{"formula": "In-Ga-Zn oxide (amorphous, 2:1:1 metal atomic ratio)", "case": "Zn atom (bonded to 4 O at 1.94 to 2.00 Å), defect-free, melt-quenched sample 1", "xc": "r²SCAN", "remark": "such values missed their lab check; a learned potential made the glass", "QCC C_Q for Zn-67 [MHz]": 17.2, "quadrupole asymmetry parameter η": 0.70}
{"formula": "low-density a-InGaZnO4 model with ρ = 5.53 g·cm⁻³", "case": "Zn atom (bonded to 4 O; 3.58 Å from the defect) (the higher in coupling of 2 such) at interstitial H (charge +1; as a hydroxyl; nearest metals Ga at 2.3 Å, Zn at 2.6 Å, Zn at 2.9 Å, Zn at 3.6 Å and Zn at 3.6 Å)", "xc": "LAK on r2SCAN geometries", "remark": "such values missed their lab check; a learned potential made the glass; includes a lasting rearrangement of the glass; the sign means little, as η is near 1", "QCC C_Q for Zn-67 [MHz]": 28.3}
{"formula": "In-Ga-Zn oxide (amorphous, 1:1:4 metal atomic ratio)", "case": "Zn atom (neighbours O at 1.89, 1.90 and 1.90 Å; nearest metal Zn at 3.01 Å; 2.31 Å from the defect) at an O vacancy (charge +2; the missing O was bonded to 1 In and 3 Zn; nearest metals Zn at 2.0 Å, Zn at 2.3 Å, In at 2.4 Å, Zn at 2.6 Å and Zn at 3.3 Å)", "xc": "r²SCAN", "remark": "such values missed their lab check; a learned potential made the glass", "QCC C_Q for Zn-67 [MHz]": 53.8, "quadrupole asymmetry parameter η": 0.24}
{"formula": "amorphous Ga-Zn mixed oxide with a molar Ga-to-Zn ratio of 1:5", "case": "Zn atom (bonded to 4 O; 2.49 Å from the defect) at interstitial H (charge +1; as a hydroxyl; nearest metals Zn at 2.4 Å, Zn at 2.5 Å, Zn at 2.5 Å, Zn at 2.6 Å and Zn at 2.6 Å)", "xc": "HSE06 on r2SCAN geometries", "remark": "such values missed their lab check; a learned potential made the glass", "QCC C_Q for Zn-67 [MHz]": -22.2}
{"formula": "amorphous In-Ga-Zn oxide (In:Ga:Zn = 2:3:1)", "case": "Zn atom (bonded to 4 O; 3.88 Å from the defect) at interstitial H (charge -1; as H on metal; nearest metals Ga at 1.5 Å, Ga at 1.9 Å, Ga at 3.1 Å, Ga at 3.6 Å and In at 3.8 Å)", "xc": "r²SCAN", "remark": "such values missed their lab check; a learned potential made the glass; usually not the lowest form at this charge; includes a lasting rearrangement of the glass", "QCC C_Q for Zn-67 [MHz]": 23.5, "quadrupole asymmetry parameter η": 0.24}
{"formula": "In-Ga-Zn oxide (amorphous, 1:2:1 metal atomic ratio)", "case": "Zn atom (bonded to 4 O at 1.93 to 2.05 Å), defect-free, melt-quenched sample 3", "xc": "LAK on r2SCAN geometries", "remark": "such values missed their lab check; a learned potential made the glass", "QCC C_Q for Zn-67 [MHz]": 15.1}
{"formula": "amorphous In-Ga-Zn oxide (In:Ga:Zn = 1:1:2)", "case": "Zn atom (bonded to 4 O; 2.61 Å from the defect) at an O vacancy (charge 0; the missing O was bonded to 1 In, 1 Ga and 2 Zn; nearest metals Zn at 1.8 Å, Ga at 2.1 Å, In at 2.5 Å, Zn at 2.6 Å and Zn at 2.9 Å)", "xc": "LAK on r2SCAN geometries", "remark": "such values missed their lab check; a learned potential made the glass", "QCC C_Q for Zn-67 [MHz]": 41.6}
{"formula": "In-Ga-Zn oxide (amorphous, 1:3:6 metal atomic ratio)", "case": "Zn atom (bonded to 4 O; 2.54 Å from the defect) at interstitial H (charge +1; as a hydroxyl; nearest metals Zn at 2.5 Å, Zn at 2.7 Å, In at 2.7 Å, Zn at 2.7 Å and Ga at 2.8 Å)", "xc": "r²SCAN", "remark": "such values missed their lab check; a learned potential made the glass; includes a lasting rearrangement of the glass", "QCC C_Q for Zn-67 [MHz]": 23.1, "quadrupole asymmetry parameter η": 0.60}
{"formula": "In-Ga-Zn oxide (amorphous, 1:3:2 metal atomic ratio)", "case": "Zn atom (bonded to 4 O; 3.88 Å from the defect) at an O vacancy holding two H (charge +2; as one H on metal and a hydroxyl; the missing O was bonded to 1 Ga and 3 Zn; nearest metals Ga at 1.7 Å, Zn at 2.1 Å, Zn at 2.2 Å, Zn at 2.7 Å and Ga at 3.0 Å)", "xc": "HSE06 on r2SCAN geometries", "remark": "such values missed their lab check; a learned potential made the glass; includes a lasting rearrangement of the glass", "QCC C_Q for Zn-67 [MHz]": -28.3}
{"formula": "amorphous Ga-Zn mixed oxide with a molar Ga-to-Zn ratio of 1:2", "case": "Zn atom (bonded to 4 O; 3.20 Å from the defect) at an O vacancy holding one H (charge +1; as H on metal; the missing O was bonded to 4 Zn; nearest metals Zn at 1.8 Å, Zn at 2.0 Å, Zn at 2.5 Å, Zn at 3.0 Å and Ga at 3.0 Å)", "xc": "HSE06 on r2SCAN geometries", "remark": "such values missed their lab check; a learned potential made the glass", "QCC C_Q for Zn-67 [MHz]": 25.5}
{"formula": "amorphous In-Zn mixed oxide with a molar In-to-Zn ratio of 1:3", "case": "Zn atom (bonded to 4 O; 2.66 Å from the defect) at interstitial H (charge -1; as H on metal; nearest metals Zn at 1.7 Å, Zn at 1.7 Å, Zn at 2.6 Å, Zn at 2.6 Å and Zn at 2.7 Å)", "xc": "HSE06 on r2SCAN geometries", "remark": "such values missed their lab check; a learned potential made the glass; usually not the lowest form at this charge", "QCC C_Q for Zn-67 [MHz]": 14.7}
{"formula": "amorphous In-Ga-Zn oxide (In:Ga:Zn = 5:1:3)", "case": "Zn atom (bonded to 4 O; 3.95 Å from the defect) at interstitial H (charge -1; as H on metal; nearest metals In at 1.8 Å, Zn at 1.9 Å, In at 2.3 Å, Ga at 2.5 Å and Zn at 3.4 Å)", "xc": "r²SCAN", "remark": "such values missed their lab check; a learned potential made the glass; usually not the lowest form at this charge", "QCC C_Q for Zn-67 [MHz]": 16.7, "quadrupole asymmetry parameter η": 0.80}
{"formula": "In-Ga-Zn oxide (amorphous, 5:1:6 metal atomic ratio)", "case": "Zn atom (bonded to 5 O at 1.96 to 2.27 Å), defect-free, melt-quenched sample 1", "xc": "r2SCAN with semicore states", "remark": "such values missed their lab check; a learned potential made the glass; the sign means little, as η is near 1", "QCC C_Q for Zn-67 [MHz]": -25.0}
{"formula": "amorphous In-Zn mixed oxide with a molar In-to-Zn ratio of 1:5", "case": "Zn atom (bonded to 4 O; 3.45 Å from the defect) at interstitial H (charge +1; as a hydroxyl; nearest metals Zn at 2.5 Å, Zn at 2.5 Å, Zn at 2.5 Å, Zn at 2.6 Å and Zn at 2.7 Å)", "xc": "LAK on r2SCAN geometries", "remark": "such values missed their lab check; a learned potential made the glass", "QCC C_Q for Zn-67 [MHz]": -24.7}
{"formula": "amorphous In-Zn mixed oxide with a molar In-to-Zn ratio of 1:1", "case": "Zn atom (bonded to 4 O at 1.90 to 2.07 Å), defect-free, melt-quenched sample 4", "xc": "r²SCAN", "remark": "such values missed their lab check; a learned potential made the glass", "QCC C_Q for Zn-67 [MHz]": 16.6, "quadrupole asymmetry parameter η": 0.80}
{"formula": "In-Ga-Zn oxide (amorphous, 1:4:1 metal atomic ratio)", "case": "Zn atom (bonded to 4 O at 1.92 to 2.28 Å), defect-free, melt-quenched sample 1", "xc": "HSE06 on r2SCAN geometries", "remark": "such values missed their lab check; a learned potential made the glass", "QCC C_Q for Zn-67 [MHz]": 33.9}